Compound; Case; Method; Remark; Result
β-Si3N4(0001) surface with 6.0 NH2 and 6.0 NH groups per nm²; "Si atom (in Cl3Si; bonded to 3 Cl, and to N of the surface) of the adsorbed product of the step N-H* + SiCl4 → N-SiCl3* + HCl, at a coverage of 0.67/nm²"; HSE06 ΔSCF on r²SCAN+rVV10 geometries; "its lab check passed, but had no case like this; the product may have lower forms"; "Si 2p3/2 XPS binding energy referred to the vacuum level of the surface before adsorption and calibrated to a single measured peak 107.46 eV; Si 2p3/2 core-level shift with respect to the substrate line 2.78 eV"
bare CoSi2(111), ending in a Si-Co-Si trilayer; "surface Si atom (bonded to 2 Co and 2 Si, and to C of the adsorbate; level with the adsorbate-free surface's top heavy atom; one of 2 alike) beside intact adsorbed CF, coverage 0.91 per nm²"; PBEsol ΔSCF on r²SCAN+rVV10 geometries; "its lab check passed, but had no case like this; at best metastable, as a reacted form is lower; a bond of the surface opens"; "binding energy of the Si 2p3/2 photoemission line (zero at the Fermi level, calibrated using one measured line) 99.23 eV; Si 2p3/2 core-level shift with respect to the substrate line -0.35 eV"
bare NiSi(010), in the setting Pnma, whose b is the shortest axis; "surface Si atom (bonded to 4 Ni and Si, and to Ge of the adsorbate; 0.1 Å above the adsorbate-free surface's top heavy atom) beside reacted GeH4 (split into GeH3 (on Ni and Si) and H (on Si)), coverage 0.89 per nm²"; RPBE ΔSCF on r²SCAN+rVV10 geometries; "its lab check passed, but had no case like this; the thin slab distorts; the surface is metastable, as it has a lower form; other products may be lower"; "binding energy of the Si 2p3/2 photoemission line (zero at the Fermi level, calibrated using one measured line) 99.45 eV; Si 2p3/2 core-level shift with respect to the substrate line -0.22 eV"
Si(111), with one F on each top Si atom; -; PBEsol ΔSCF on r²SCAN+rVV10 geometries; an idealized termination; E_B(Si 2p3/2) (interior site ~5 Å deep, E_vac = 0, calibrated to one experimental line) 106.06 eV
surface-hydroxylated m-HfO2(001) (7.6 OH_br/nm²); "Si atom (in C3H9Si; bonded to 3 C, and to O of the surface) of the adsorbed product of the step O-H* + SiMe3(NMe2) → O-SiMe3* + HNMe2, at a coverage of 0.95/nm²"; HSE06 ΔSCF on r²SCAN+rVV10 geometries; "its lab check passed, but had no case like this; the product may have lower forms"; Si 2p3/2 XPS binding energy referred to the vacuum level of the surface before adsorption and calibrated to a single measured peak 105.63 eV
α-cristobalite SiO2(101) with 4.9 single silanols per nm²; "Si atom (in C4H12NO3Si; bonded to N and 2 C, and to O of the surface) of the adsorbed product of the step O-SiMe2(NMe2)* + O3 → O-SiMe(NMe2)(CH2-OOOH)* (earlier: SiMe2(NMe2)2 binds at O-H and loses NMe2 as HNMe2), coverage 0.61 per nm²"; HSE06 ΔSCF on r²SCAN+rVV10 geometries; "its lab check passed, but had no case like this; the product may have lower forms"; "Si 2p3/2 XPS binding energy referred to the vacuum level of the surface before adsorption and calibrated to a single measured peak 107.24 eV; Si 2p3/2 core-level shift with respect to the substrate line -1.45 eV"
bare RuAl(110); "Si atom (in C5H16NSi2; bonded to N and 2 C, and to Ru of the surface) of reacted SiMe3(NHSiMe3) (split into C5H16NSi2 (on Ru) and CH3 (on Ru)), coverage 1.00 per nm²"; r²SCAN ΔSCF on r²SCAN+rVV10 geometries; "its lab check passed, but had no case like this; other products may be lower"; binding energy of the Si 2p3/2 photoemission line (zero at the Fermi level, calibrated using one measured line) 99.95 eV
bare Rh(111); "Si atom (bonded to 3 Cl and Si; one of 2 alike) of intact adsorbed Si2Cl6, coverage 1.01 per nm²"; RPBE ΔSCF on r²SCAN+rVV10 geometries; "its lab check passed, but had no case like this; at best metastable, as a reacted form is lower"; binding energy of the Si 2p3/2 photoemission line (zero at the Fermi level, calibrated using one measured line) 102.21 eV